First-principles data

1. Ir, (0001) film, about 13 Å thick, with Ru for the outermost Ir: HISS+SOC theoretical bandgap 0.00 eV
2. CaAu4Ag2 in I4/mmm, (101) surface plane, 8.5 Å film: r2SCAN+SOC theoretical bandgap 0.00 eV
3. TiPtPdAu in I-4m2, (100) surface, 3.9 Å film: r2SCAN+SOC theoretical bandgap 0.00 eV
4. Fe3Al5 in P4/mmm, (110) surface, 8.3 Å film: GGA-PBEsol theoretical bandgap 0.00 eV
5. SrMgP2O7 in C2: HLE16 theoretical bandgap 6.58 eV
6. VMoSi in P-62m: HSE06 hybrid DFT theoretical bandgap 0.00 eV
7. CaZnAl, (100) film, about 9 Å thick (on the ordered crystal's own axes), with Mg for the outermost Al: r2SCAN meta-GGA theoretical bandgap 0.00 eV
8. Au2Ag7Ga2 in C2/m, (010) surface plane, 12.0 Å film: HSEsol theoretical bandgap 0.00 eV
9. Pd6Al5 in Immm, (001) surface plane, 19.3 Å film: HISS theoretical bandgap 0.00 eV
10. Cd4Te2SSe in Cm: HSE06 hybrid DFT theoretical bandgap 1.31 eV
11. Au3TaSe2S2 in Cmm2: HSE06 hybrid DFT theoretical bandgap 1.28 eV
12. Li2PtBr6 in P-31m, 2D sheet, 2 layers: HSE06+D3 theoretical bandgap 3.07 eV
13. Mg3Ag3Zn2 in Immm, (100) surface plane, 6.7 Å film: HSE06 hybrid DFT theoretical bandgap 0.00 eV
14. CrAlSe3 in P2_1/m: HISS theoretical bandgap 1.92 eV
15. Pb3SeTe2 in Pmmn: HSE06 hybrid DFT theoretical bandgap 0.99 eV
16. ScNi2P2 in I4/mmm: r2SCAN+rVV10 theoretical bandgap 0.00 eV